DFT results

Nb8Ir intermetallic [#69], Vac_Ir[0], 36-site supercell, μ_Nb at the Nb-rich limit
functional: PET-OMat-S (machine-learned potential)
formation energy: 2.94 eV

Cs3RbSe12 [P1]
functional: DFT (PBEsol)
electron effective mass: 0.87 electron masses

SrMg5Pd2 [Immm]
functional: DFT (PBEsol)
volume: 22.5 Å³ per atom

ScCo2In intermetallic [#123]
functional: hybrid DFT (HSE06)
density of states within about 0.4 eV of the Fermi level: 0.238 states/eV per atom

Co4Ni2Cu [P3m1], Ag substituting for Ni (site 3 of 4), 25% Ag
functional: OFR2
density of states within about 0.4 eV of the Fermi level: 0.908 states/eV per atom
spin polarisation near the Fermi level: -63.89 %
net spin moment of the cell: 15.24 μB
largest spin moment on one atom: 1.783 μB

Fe4CoPd2Ni intermetallic [#99], (110) surface, film thickness 7.5 Å
functional: DFT (r2SCAN)
density of states within about 0.2 eV of the Fermi level: 0.668 states/eV per atom
spin polarisation near the Fermi level: -54.57 %
largest spin moment on one atom: 3.397 μB

MgSc3Au2 intermetallic [#26], Vac_Au[0] (next to 4 Mg and 5 Sc), 24 atoms per supercell
functional: DFT (PBEsol)
density of states within about 0.4 eV of the Fermi level: 0.805 states/eV per atom

tetragonal WO3 [#130]
functional: ωB97X
calculated widest gap near the Fermi level: 7.229 eV
calculated gap between filled and empty levels: 7.229 eV
measured: WO3 (phase not stated): band gap 2.7 eV (indirect, approximate)

lanthanum gold sulfide (LaAuS2) [#57], Zr_La, 1 out of 8
functional: SOGGA
substitution energy: 2.49 eV

Mg3Zn4O7 [C2/m]
functional: DD-RSH-CAM
calculated widest gap near the Fermi level: 5.753 eV
calculated gap between filled and empty levels: 5.753 eV

WAl12 intermetallic [#204], Si_Al, 1 out of 24
functional: hybrid DFT (HSE06)
density of states within about 0.4 eV of the Fermi level: 0.250 states/eV per atom

SrBeAsH [#156]
functional: DFT (PBEsol)
hole mass (harmonic mean over directions): 0.761 m_e
shear modulus (Hill average): 52.35 GPa
Young's modulus (Hill average): 123.1 GPa
elastic constant C11: 154.4 GPa
elastic constant C12: 31.51 GPa

ordered InP0.25As0.75 [#166], (10-10) surface, film thickness 5.7 Å
functional: DFT (LDA)
remark: doubtful: it includes the strain energy of another functional's geometry
surface energy: 0.66 J/m²

VPt8, (110) film, about 12 Å thick, with Ni for the outermost Pt
functional: DFT (r2SCAN)
remark: doubtful
density of states within about 0.2 eV of the Fermi level: 0.898 states/eV per atom
spin polarisation near the Fermi level: -50.62 %
largest spin moment on one atom: 0.818 μB

Hf4PtPd [P4/mmm]
functional: hybrid DFT (HSE06)
elastic constant C33: 156.7 GPa
elastic constant C44: 72.24 GPa
Poisson's ratio (Hill average): 0.326

BaSi4O9 [#188], Ge_O (2-fold site), 1 out of 18
functional: r2SCAN+D3(BJ)
calculated widest gap near the Fermi level: 2.012 eV
calculated gap between filled and empty levels: 2.012 eV

Hg2Ge2PAs3 [#5]
functional: PBEsol+D3(BJ)
shear modulus (Hill average): 30.33 GPa
Young's modulus (Hill average): 79.29 GPa
Poisson's ratio (Hill average): 0.307

InAl4BAs6 [#156], Ti_In, 1 out of 4
functional: r2SCAN+rVV10
remark: doubtful: it includes the strain energy of another functional's geometry
substitution energy: -0.40 eV

potassium sodium iridium hydride (K2NaIrH6) [#225], (110) surface, film thickness 5.7 Å
functional: r2SCAN+SOC
electron affinity: 1.47 eV

SrGa2Al intermetallic [#62], (001) surface, film thickness 17.2 Å
functional: DFT (r2SCAN)
surface energy: 0.85 J/m²

TiRh2 intermetallic, (010)-oriented film, approximately 12 Å thick, with Ta on the outermost Ti sites
functional: v2-sregTM
work function: 4.97 eV

magnesium copper iodide (MgCu2I4) [#121]
functional: DFT (r2SCAN)
elastic constant C44: 13.89 GPa
Poisson's ratio (Hill average): 0.281
longitudinal speed of sound in a polycrystal: 2.690 km/s
transverse speed of sound in a polycrystal: 1.485 km/s
elastic Debye temperature: 154.2 K

GaAl5P5As [#156], Zn_Al (site 4 of 5), 1 out of 20
functional: DFT (r2SCAN)
remark: doubtful
net spin moment of the cell: 0.446 μB
largest spin moment on one atom: 0.044 μB

NbPt2 intermetallic [#139], (110) surface, film thickness 4.8 Å
functional: DFT (PBEsol)
calculated band gap: 0.00 eV